DFT results

spinel MgAl2S4
functional: r2SCAN meta-GGA
static k value: 10.0

MgAlF5 (magnesium aluminum fluoride) [C2/c]
functional: r²SCAN+rVV10
static k value: 7.3

SrZn2As2 [P-3m1]
functional: r²SCAN+rVV10
static k value: 17.7

BiGaO3 (bismuth gallium oxide) [Pm]
functional: r2SCAN meta-GGA
static k value: 62.9

CdCl2-type CdBr2 [R-3m]
functional: r²SCAN+rVV10
static k value: 7.4
experiment: static permittivity = 8.6 (C19, low frequency)

NaAuTe [Pmma]
functional: r2SCAN meta-GGA
static k value: 11.9

ZrTi2S6 (zirconium titanium sulfide) [C2/m]
functional: r2SCAN meta-GGA
static k value: 83.4

Cu1 Na5 O2 Te1 [P4/mmm]
functional: DFT (PBEsol)
static k value: 7.7

wolframite-type MgMoO4 [P2/c]
functional: HSE06 hybrid DFT
static k value: 14.8
experiment: MgMoO4 (C2/m): static permittivity = 7.07 (ceramic, microwave frequency)

Mo1 O7 Se2 [P1]
functional: r²SCAN+rVV10
static k value: 12.1

Sr4CoTaO8 [Cmmm]
functional: r2SCAN meta-GGA
static k value: 15.8

CsHgScS3 [Cmcm]
functional: r²SCAN+rVV10
static k value: 26.6

K2TiF6 (potassium titanium fluoride) [P-3m1]
functional: r2SCAN meta-GGA
static k value: 7.8

B1 Mg1 Na1 O3 [C2/c]
functional: r²SCAN+rVV10
static k value: 7.7

MgAl2Te4 (magnesium aluminum telluride) [I-42m]
functional: r²SCAN+rVV10
static k value: 8.6

LiBaLuF6 (lithium barium lutetium fluoride) [P312]
functional: r2SCAN meta-GGA
static k value: 9.6

Ca1 Cl2 O4 [Ccce]
functional: r²SCAN+rVV10
static k value: 5.5

Na2HfF6 (sodium hafnium fluoride) [P4_2/mnm]
functional: r2SCAN meta-GGA
static k value: 5.2

NaBiS2 [R-3m]
functional: r2SCAN meta-GGA
static k value: 50.0

RbBr2 (rubidium bromide) [I4/mmm]
functional: r²SCAN+rVV10
static k value: 10.7

TlLu2CuTe4 [R3m]
functional: r²SCAN+rVV10
static k value: 18.1

Ge1 K2 O2 S1 [C2/m]
functional: r2SCAN meta-GGA
static k value: 7.0

ScP3O8F2 [P1]
functional: r2SCAN meta-GGA
static k value: 5.1

CaO2 [C2/c]
functional: r2SCAN meta-GGA
static k value: 8.3

Ge1 Pt1 S1 [Pca2_1]
functional: r2SCAN meta-GGA
static k value: 20.8

O4 P1 Tl3 [P6_3]
functional: r2SCAN meta-GGA
static k value: 13.0

Ca1 F6 Si1 [R-3]
functional: r2SCAN meta-GGA
static k value: 4.5

Na3TaO4 [P2/c]
functional: r2SCAN meta-GGA
static k value: 13.0

Bi1 Mg2 O6 P1 [Pnma]
functional: r2SCAN meta-GGA
static k value: 11.5

TlBiO2 (thallium bismuth oxide) [C2/c]
functional: r2SCAN meta-GGA
static k value: 14.6

CsKNb2O6 (cesium potassium niobium oxide) [R3m]
functional: r2SCAN meta-GGA
static k value: 16.6

LiBF4 [P3121]
functional: r2SCAN meta-GGA
static k value: 3.6